| compound | symmetry | case | theory | remark | DOS within ~0.2 eV of E$_{F}$ [states/eV per atom] |
|---|---|---|---|---|---|
| Ti$_{2}$Cd | I4/mmm, No. 139 | pressure: 1.5 GPa | PBEsol | doubtful: the average over energy may be far from the value at the Fermi level itself, and can even change the other way | 0.639 |